First-principles data

When an O atom (of a hydroxyl; neighbours Ga at 1.87 Å (which has 4 O), In at 2.19 Å (6 O), In at 2.60 Å (5 O); H at 0.993 Å; 0.99 Å from the defect) at interstitial H (charge +1; as a hydroxyl; nearest metals Ga at 2.3 Å, Ga at 2.6 Å, In at 2.7 Å, Ga at 2.9 Å and Ga at 3.1 Å) in amorphous InGaZnO4 of low density (4.75 g/cm³) is calculated with LAK on r2SCAN geometries (remark: such values missed their lab check; a learned potential made the glass; includes a lasting rearrangement of the glass), the NQCC C_Q for ¹⁷O is -5.10 MHz and the asymmetry parameter η of the electric field gradient tensor is 0.67.